Simulation summary

crystal & symmetry & case & method & remark & result \\
\hline
Cu$_{2}$ZnHfS$_{4}$ & I-4 & - & DFT (PBEsol) & doubtful & hole conductivity effective mass (directional harmonic mean) 0.813 m0 \\
Y$_{2}$CuZn$_{4}$Ga$_{3}$ & P-4m2 & +1% biaxial strain in the (100) plane & DFT (r2SCAN) & - & c 10.61 Å; volumetric mass density 6.644 g/cm3; average nearest-neighbour interatomic distance 2.591 Å; d$_{min}$(Y–first shell) 3.129 Å; longest Y bond length in the first coordination shell 3.397 Å; out-of-plane strain ε$_{⊥}$ for the (100) orientation -0.673 % \\
BaAg$_{2}$SiSe$_{2}$Te$_{2}$ & Fmm2 & - & PET-OMAD-S (machine-learned potential) & - & formation enthalpy -0.6 eV atom⁻¹ \\
ZrTiPd2Si2 & R3m & +2.4% biaxial strain in the (11-20) plane & hybrid DFT (HSE06) & - & average volume per atom 18 A^3/atom \\
VMo$_{3}$B$_{4}$ & P-1 & - & hybrid DFT (HSE06) & - & electronic DOS in a window of about ±0.4 eV centered on the Fermi energy 0.387 states/eV per atom \\
TiCuB & P-3m1 & +1.5% biaxial strain in the (0001) plane & DFT (r2SCAN) & doubtful: the average over energy may be far from the value at the Fermi level itself, and can even change the other way & electronic DOS in a window of about ±0.2 eV centered on the Fermi energy 0.406 states/eV per atom \\
Sc4RhAg3 & P4/mmm & - & AM05 & - & theoretical E$_{g}$ 0.0 eV \\
LiAlW$_{2}$O$_{8}$ & P-3m1 & - & hybrid DFT (HSE06) & - & theoretical direct band gap 6.182 eV; median optical excitation energy 10.40 eV \\